According to r2SCAN, monoclinic Sr2InTeO6 (space group P2_1/c) has an interband ε2 at 3 eV of 0.63 and an interband ε2 at 5 eV of 0.42.

At the r2SCAN level, hexagonal SrPt3Au2 (space group P6/mmm) shows a Pt 5d orbital occupancy per atom of 9.1, an occupied Pt 5d band centre relative to EF of -2.75 eV, an Au 5d orbital occupancy per atom of 9.7 and an occupied Au 5d band centre relative to EF of -4.45 eV.

According to r2SCAN, rhombohedral RbPaN2 (space group R-3m) has a calculated smallest same-k valence-to-conduction gap with SOC of 2.17 eV.

According to r²SCAN+rVV10, triclinic C24H28N4O14 (space group P1) has a closest H–O contact distance of 0.97 Å, a closest H–N contact distance of 1.02 Å, a closest C–H contact distance of 1.08 Å, a closest C–O contact distance of 1.22 Å, a closest C–N contact distance of 1.32 Å and a shortest C–C distance of 1.35 Å.

At the r2SCAN level, Mg3Ir2Ga (space group Fd-3m) shows a formation energy from the elements of -0.49 eV/atom.

According to HSE06, PbHgBr2 (space group R-3m) has a calculated minimum vertical gap between the valence and conduction bands of 2.63 eV, a calculated band-gap energy (incl. SOC) of 1.75 eV and a calculated smallest same-k valence-to-conduction gap with SOC of 2.17 eV.

According to r2SCAN, trigonal Ta3Mn8In (space group P3m1) has a DOS at EF with SOC of 0.67 per eV per atom.

At the r²SCAN+U level, KMnCl3 (space group Pnma) shows a largest local spin moment inside an integration sphere of 4.44 μB, an avg. spin splitting (VBM − 1 eV to VBM) of 0.002 eV, an average spin splitting in the lowest 1 eV of unoccupied states of 0.00 eV and a relative energy of the lowest-lying non-altermagnetic spin structure (lowest altermagnet taken as zero) of 0.0 meV per magnetic atom. Measurements on it find an ordered moment of 3.78 μB (β, for Mn, spiral magnetic structure).

At the r²SCAN+rVV10 level, monoclinic Cs2Cu2MgBr6 (space group C2/m) shows a V/N of 30.0 Å3/atom.

At the r²SCAN+rVV10 level, orthorhombic C5H9N2O8Y (space group C222_1) shows an electron effective mass me* along the c direction of 3.1 m_e and an electron effective mass me* along the a direction of 6.7 m_e.

According to r2SCAN, monoclinic AgBiO2 (space group C2/m) has a 46 component of the elastic stiffness tensor in Voigt notation of 5.4 GPa.

At the r2SCAN level, cubic Hf2CoIr (space group Fm-3m) shows a reflection dip wavelength λ_dip of 450 nm and a reflectance R(λ_dip) of 40 %.

According to r2SCAN, rhombohedral Pt3Cu2 (space group R-3m) has a plasma energy ħω_p of 7.14 eV, a root-mean-square Fermi velocity of 5.72 ×10⁵ m/s, a product of electrical resistivity ρ and carrier mean free path λ of 6.61 ×10⁻¹⁶ Ω m², a lowest plasma frequency ωp of 5.46 eV, a ħω_p (max) of 7.85 eV and an electrical resistivity times electron mean free path (ρ·λ) for transport along the best axis of 5.60 ×10⁻¹⁶ Ω m².

At the r²SCAN+rVV10 shifted to the HSE06 gap level, monoclinic Cs2LaInBr6 (space group P2_1/c) shows a refractive index in the long-wavelength limit of 1.86, an ε∞ of 3.45, an optical constant n at 589 nm of 1.92, a long-wavelength Δn of 0.028, a Δn(589 nm) of 0.032 and an Abbe coefficient of 17.

According to r²SCAN+U, monoclinic Ca2MoF8 (space group C2/m) has a 44 component of the elastic stiffness tensor in Voigt notation of 28.7 GPa, a 55 component of the elastic stiffness tensor in Voigt notation of 19.1 GPa, a 66 component of the elastic stiffness tensor in Voigt notation of 15.0 GPa, a 15 component of the elastic stiffness tensor in Voigt notation of -21.2 GPa, a 25 component of the elastic stiffness tensor in Voigt notation of -7.8 GPa and a 35 component of the elastic stiffness tensor in Voigt notation of -10.3 GPa.

According to r²SCAN+rVV10, monoclinic C12H19NO6 (space group P2_1) has a Vzz(N) of -10.2 ×10²¹ V/m², an electric field gradient asymmetry η at the nitrogen nucleus of 0.27, a magnitude of the N quadrupole coupling constant of 5.06 MHz and a highest N NQR frequency of 4.14 MHz.

According to r2SCAN, hexagonal Nb4InC3 (space group P6_3/mmc) has a 11 component of the elastic stiffness tensor in Voigt notation of 428 GPa, a 12 component of the elastic stiffness tensor in Voigt notation of 127 GPa, a 13 component of the elastic stiffness tensor in Voigt notation of 124 GPa, a 33 component of the elastic stiffness tensor in Voigt notation of 362 GPa and a 44 component of the elastic stiffness tensor in Voigt notation of 139 GPa.

According to HSE06, Tl2VBr4Cl2 (space group C2/m) has a calculated minimum vertical gap between the valence and conduction bands of 1.87 eV and a calculated band-gap energy (incl. SOC) of 1.73 eV.

At the r2SCAN level, D019 NbCo3 shows a DOS at the Fermi level of 0.63 per eV per atom.

According to r²SCAN+rVV10, Ca3Th2PuAs6 (space group C2/m) has an electron effective mass of 7.80 m_e.

According to r2SCAN, monoclinic Sr5Ga4 (space group C2/m) has a Ga 4s orbital occupancy per atom of 1.4, an occupied Ga 4s band centre relative to EF of -5.77 eV, a Ga 4p orbital occupancy per atom of 3.0 and an occupied Ga 4p band centre relative to EF of -1.30 eV.

At the r2SCAN level, cubic K2BiNpO6 (space group Fm-3m) shows a mean Bader effective charge QB of K of 0.87 e, a mean Bader effective charge QB of Bi of 2.06 e, a mean Bader effective charge QB of Np of 2.90 e and a mean Bader effective charge QB of O of -1.12 e.

According to r2SCAN, Mg3IrPt2 (space group Cmmm) has a DOS at the Fermi level of 0.20 per eV per atom.

At the r²SCAN+rVV10 level, monoclinic PbCe4S8 (space group C2/m) shows a 6s-projected local density of states at the Fermi level per eV per lead atom of 0.009, a 6p-projected local density of states at the Fermi level per eV per lead atom of 0.020, a 5d-projected local density of states at the Fermi level per eV per cerium atom of 0.012, a 4f-projected local density of states at the Fermi level per eV per cerium atom of 5.10 and a 3p-projected local density of states at the Fermi level per eV per sulfur atom of 0.015.